Computed values

* elimination of a neutral F atom from the gas-phase (CF3CO)2O⁺ cation, with rearrangement of the resulting CF3C(O)OC(O)CF2⁺, parent molecule: trifluoroacetic anhydride: ωB97M-V//ωB97X-D3(BJ) (remark: not checked against measurements) ΔE_diss(0 K) 1.75 eV
* cubic molybdenum [No. 229], in compression along [111], other stresses relaxed: r²SCAN (remark: past the first instability in r2SCAN) interatomic distance of the Mo-Mo neighbours stretched most by the load at 12% strain in compression 2.799 Å, interatomic distance of the Mo-Mo neighbours stretched most by the load at 14% strain in compression 2.815 Å, interatomic distance of the Mo-Mo neighbours stretched most by the load at 16% strain in compression 2.832 Å, interatomic distance of the Mo-Mo neighbours stretched most by the load at 18% strain in compression 2.856 Å, interatomic distance of the Mo-Mo neighbours stretched most by the load at 20% strain in compression 2.884 Å, interatomic distance of the Mo-Mo neighbours stretched most by the load at 22% strain in compression 2.907 Å
* hydrogen-passivated germanium (001) surface with 2×1 periodicity, reaction H* + H* → H2(g) (recombinative desorption; both atoms leave one Ge atom) with both atoms from the first of two neighbouring top atoms that aren't dimerised (GeH-H and GeH-H), 2.56 nm² cell: ωB97M-V//r²SCAN+rVV10 (remark: not checked against measurements; includes a rearrangement after desorption) desorption energy E_des (gaseous product) -0.05 eV
* reaction SiH4* → SiH3* + H* on Si-terminated CoSi2(111) precovered with 3.6 CO per nm², 1.12 nm² cell: rev-vdW-DF2 (remark: this method missed its lab check on clean surfaces' barriers; the clean surface's value is doubtful) TS energy shift, covered minus clean surface, gas-referenced 0.74 eV